{"formula": "theta-CuAl2", "xc": "optB86b-vdW", "density of states N(E) averaged over approximately EF ± 0.4 eV [states/eV per atom]": 0.346}
{"formula": "AgPdSn", "sg": "Amm2", "xc": "DFT-PBEsol", "density of states N(E) averaged over approximately EF ± 0.4 eV [states/eV per atom]": 0.302, "max. Γ phonon freq. (computed cell) [cm-1]": 198.6, "direction-averaged ωp [eV]": 6.280, "bulk resistivity × MFP, directional mean [10⁻¹⁶ Ω m²]": 12.87}